Calculated properties

Task: estimate the HISS result for an N vacancy with added H near the interface of Al2O3 on GaN(0001) (0.9 Å into the GaN from interface 2, the N face, (000-1), of GaN against Al2O3) (remark: one site in one model; includes a wider rearrangement of the stack; not checked against measurements).
Answer: binding energy (positive if bound) relative to a free H atom (charge +1 before and after) 1.02 eV and binding energy (positive if bound) relative to a free H atom (Fermi level at the CBM of GaN) 2.18 eV